formula  case  method  remark  distance from Ni to its nearest bonded Al neighbour [Å]  max. Ni-Al bond distance [Å]  minimum Ni–Ni bond length [Å]  longest Ni–Ni bond length [Å]  r(Ni_surf–O_ads) [Å]
bare NiAl(110)  surface Ni atom (bonded to 6 Al and 4 Ni, and to O of the adsorbate; 0.2 Å below the adsorbate-free surface's top heavy atom) beside reacted CO2 (split into O (on Al and Ni) and CO (on Ni)), coverage 1.08 per nm²  r2SCAN+rVV10  other products may be lower  2.40  2.60  2.67  2.93  1.96